DFT results

Calculations on Fe7Pd3 [P4/nmm, No. 129] with r²SCAN yield an average volume per atom of 12.9 Å3/atom.
With HSE06, we obtain for Tl2BaTe2 [R-3m, No. 166] a theoretical lowest direct bandgap of 2.15 eV and a theoretical SOC-corrected band gap of 1.56 eV.
Calculations on Si2O3Cl2 [I213] with derived from a search for surface states (r2SCAN+rVV10) (remark: may differ on a face or cut of like energy; a learned potential puts a cut that couldn't be used 0.12 J/m² lower) yield a fraction of the bulk semilocal band gap retained at the surface of 77 %.
Calculations on CsRbMo3Tc3Sb3Se3 [P21/m] with HSE06 yield a theoretical lowest direct bandgap of 0.63 eV.
With r2SCAN+rVV10, we obtain for Cs2Au3Sb3 [C2, No. 5] a D_calc of 7.53 g/cm^3, a formation energy with respect to competing phases of 121 meV atom⁻¹ and a cohesive energy per atom of 2.96 eV atom⁻¹.
Calculations on GaAlSe3 [Cmc2_1, No. 36] with HSE06 yield a theoretical bandgap energy of 2.62 eV.
With r2SCAN+rVV10, we obtain for the (0001) facet of Pb2NbSe2 [R3m, No. 160] a work function φ of 3.01 eV.
Calculations on RbSr7Cu4(AsO4)7(SO4) [Pm] with r2SCAN+U yield a ΔHf of -2.07 eV atom⁻¹.
With r²SCAN, we obtain for TaCo3 [P6_3/mmc, No. 194] a net magnetization of 0.46 μB per atom.
With r²SCAN, we obtain for the (101) facet of NbGa2Al [I4/mmm, No. 139] a work function φ of 4.35 eV.
Calculations on InTe [P6_3/mmc, No. 194] with r2SCAN+rVV10 yield a modulus of rigidity (G) of 14 GPa and a Young's modulus E of 34 GPa.
With r²SCAN, we obtain for LuInZr2N2 [P6_3/mmc, No. 194] a net magnetization of 0.00 μB per atom.
Calculations on K2CdSiO4 [I-4, No. 82] with r²SCAN yield a D_calc of 3.73 g/cm^3 and a cohesive energy per atom of 4.55 eV atom⁻¹.
With r²SCAN, we obtain for Sc4N3Br [R-3m, No. 166] a D_calc of 4.55 g/cm^3, a formation energy with respect to competing phases of 119 meV atom⁻¹, a cohesive energy per atom of 5.84 eV atom⁻¹ and a total density of states (TDOS) at EF of 0.42 per eV per atom.
Calculations on Cu14MgO16 [P1, No. 1] with r2SCAN+U+rVV10 yield a bulk modulus B of 122 GPa.
Calculations on Sr12Bi11Cu12CmS36 [Pm, No. 6] with r²SCAN yield a modulus of rigidity (G) of 28 GPa and a Young's modulus E of 71 GPa.
Calculations on Na3Sn2GeP3 [Cm] with HSE06 yield a theoretical bandgap energy of 0.92 eV.
Calculations on LiMg6InS8 [Fm-3m] with r²SCAN yield a modulus of rigidity (G) of 52 GPa and a Young's modulus E of 127 GPa.
Calculations on ScCu3 [Pmmn, No. 59] with r²SCAN yield a bulk modulus B of 120 GPa.
With r²SCAN, we obtain for the (001) facet of TiZnSb [P4/nmm, No. 129] (slab: large) a meta-GGA (r2SCAN) adsorption energy for *H of 0.41 eV, an E_ads of CH3 (r2SCAN) of 0.97 eV and an atomic hydrogen adsorption energy minus CH3 adsorption energy from the r²SCAN meta-GGA of -0.57 eV.
Calculations on K3MoO5 [R-3m, No. 166] with HSE06 yield a theoretical lowest direct bandgap of 2.63 eV and a theoretical SOC-corrected band gap of 2.62 eV.
With r2SCAN+rVV10, we obtain for LiTlO2 [I41/amd] a D_calc of 8.59 g/cm^3, a formation energy with respect to competing phases of 33 meV atom⁻¹ and a cohesive energy per atom of 3.71 eV atom⁻¹.
With r2SCAN+rVV10, we obtain for Ca3CdS4 [Pm-3m, No. 221] a bulk modulus B of 67 GPa.
Calculations on BaCaZn2Ga2O7 [Pc] with HSE06 yield a theoretical bandgap energy of 3.58 eV.